First-principles data

r²SCAN+rVV10 run on PbHgCl4 [C2/c, no. 15] finished: hole mass (at 8° from c) = 0.80 m_e, hole mass (along b) = 1.8 m_e, hole mass (at 8° from the normal to the bc plane) = 2.8 m_e
r²SCAN+rVV10 run on MgAl2Te3Se [P1, no. 1] finished: hole mass (at 7° from [011]) = 0.61 m_e, hole mass (at 8° from [110]) = 1.1 m_e, hole mass (at 17° from [1−11]) = 4.8 m_e
r2SCAN run on LiCm2RuO6 [P2_1/c, no. 14] finished: hole mass (along b) = 2.9 m_e, hole mass (at 5° from a) = 3.6 m_e, hole mass (at 5° from the normal to the ab plane) = 4.1 m_e
r2SCAN run on Ca3AlN3 [Cmce, no. 64] finished: hole mass (along c) = 0.79 m_e, hole mass (along b) = 2.6 m_e, hole mass (along a) = 11 m_e
r²SCAN+rVV10 run on Cs3PdO2 [Pnnm, no. 58] finished: hole mass (along a) = 4.7 m_e, hole mass (along c) = 5.5 m_e, hole mass (along b) = 16 m_e
r2SCAN run on La2NpN4 [Pbam, no. 55] finished: hole mass (along a) = 8.9 m_e, hole mass (along b) = 12 m_e
r2SCAN run on Li3Ba2NbN4 [C2/c, no. 15] finished: hole mass (at 5° from [101]) = 1.4 m_e, hole mass (along b) = 5.2 m_e, hole mass (at 3° from [10−1]) = 6.5 m_e
r²SCAN+U+rVV10 run on manganous bromide [P-3m1, no. 164] finished: hole mass (in the ab plane) = 1.6 m_e
r²SCAN+rVV10 run on (NH4)2CO3·H2O [Pnma, no. 62] finished: hole mass (along b) = 11 m_e, hole mass (along c) = 28 m_e
r2SCAN run on Na2SrPbF6 [R3, no. 146] finished: hole mass (in the ab plane) = 16 m_e, hole mass (along c) = 3.8 m_e
r²SCAN+rVV10 run on L-cysteine form I (C3H7NO2S) finished: hole mass (along a) = 7.2 m_e, hole mass (along c) = 18 m_e, hole mass (along b) = 18 m_e
r²SCAN+U run on GaV2O5 [C2/c] finished: hole mass (along b) = 1.7 m_e, hole mass (at 4° from a) = 2.8 m_e, hole mass (at 4° from the normal to the ab plane) = 14 m_e
r2SCAN run on Rb4K2In2O5 [C2/m] finished: hole mass (along c) = 0.71 m_e, hole mass (along b) = 23 m_e, hole mass (normal to the bc plane) = 24 m_e
r²SCAN+U run on LiV4OF11 [P1, no. 1] finished: hole mass (at 19° from a) = 3.8 m_e, hole mass (at 20° from b) = 4.9 m_e
r²SCAN+rVV10 run on Nb3SeBr7 [P3m1, no. 156] finished: hole mass (in the ab plane) = 6.8 m_e, hole mass (along c) = 6.9 m_e
r²SCAN+U run on Li3CuNi2O6 [C2/m, no. 12] finished: hole mass (along b) = 0.67 m_e, hole mass (along c) = 5.0 m_e